First-principles data

RuSbS (P21) was studied in HSE06, where its calculated band-gap energy equals 1.7 eV. Cu2SiTe3 (Cc) was studied in HISS, where its calculated band-gap energy equals 1.1 eV. Within PBEsol+DMFT, Al₄Co₈Nb₃Ta (Pm3̄m) is found to have a calculated band-gap energy of 0.0 eV. The (001) surface of PbZrO₃ (lead zirconate) (P2₁/c) (11.3 Å thick) was studied in HSE06, where its calculated band-gap energy equals 4.2 eV. Within r2SCAN+D3(BJ)-ATM, a Nb₂TaTiN₄(110) slab (P4mm) (6.5 Å thick) is found to have a calculated band-gap energy of 0.0 eV. Within HSE06, Lu₄Te₃S₄ (C2/m) is found to have a calculated band-gap energy of 2.0 eV. Within GW (G0W0@PBE), α-lithium aluminate is found to have a calculated band-gap energy of 9.1 eV. a Sn₂CdPbTe₄(010) slab (C2/m) (11.1 Å thick) was studied in HSE06, where its calculated band-gap energy equals 0.6 eV. Within HSE06, TaWMo2 (Imm2) is found to have a calculated band-gap energy of 0.0 eV. Within HISS, the (101) surface of paratellurite (tellurium dioxide) (12.2 Å thick) is found to have a calculated band-gap energy of 4.3 eV. As measured, bulk TeO2 (α, P41212) has an optical gap of 3.75 eV. A (100) thin film of SnPtSe (thickness ≈ 9 Å, Ge substituted for the outermost Sn) was studied in HSE06, where its calculated band-gap energy equals 0.4 eV. a TcRb₂Cl₂I₄(110) slab (C2/m) (18.3 Å thick) was studied in HSE06 (remark: doubtful: the run may have ended in a false, metastable or unconverged electronic or spin state), where its calculated band-gap energy equals 0.0 eV. Within HSE06, Sn₃Si₃Ge₈ (Cm) is found to have a calculated band-gap energy of 0.4 eV. Within HISS, HgCd₄STe₄ (R3m) is found to have a calculated band-gap energy of 1.0 eV. Within vdW-DF-cx, PtSn₂Se₅S (Cm) is found to have a calculated band-gap energy of 0.8 eV. Within HSE06, the (100) surface of Sc2AlSi2 (P4/mbm) (19.6 Å film) is found to have a calculated band-gap energy of 0.0 eV. WMo2S6 (Cm) was studied in HSE06+D3(BJ), where its calculated band-gap energy equals 1.4 eV. Within HSE06, a (110) film of Sr2MgAu (about 8 Å thick (on the ordered crystal's own axes), with Pt for the outermost Au) is found to have a calculated band-gap energy of 0.0 eV. Ir4SbAs3S4 (R3) was studied in PBE0, where its calculated band-gap energy equals 3.0 eV. Within HSE06, an InCo₂Nb₂(101) slab (P4/mbm) (8.4 Å thick) is found to have a calculated band-gap energy of 0.0 eV. a Zn₂Au₂Sr(100) slab (I4/mmm) (6.3 Å thick) was studied in PBEsol, where its calculated band-gap energy equals 0.0 eV. Within HISS, a Ni₂CeSi₂(100) slab (I4/mmm) (4.0 Å thick) is found to have a calculated band-gap energy of 0.0 eV. In experiments on bulk Ni2CeSi2 (I4/mmm), the band gap is 0 eV (a metal, no gap). The (11-20) surface of FePt2Au (R-3m) (6.9 Å film) was studied in PBEsol, where its calculated band-gap energy equals 0.0 eV. Within HSE06, the (11-20) surface of SrCuO6I (P312) (5.1 Å film) is found to have a calculated band-gap energy of 2.2 eV.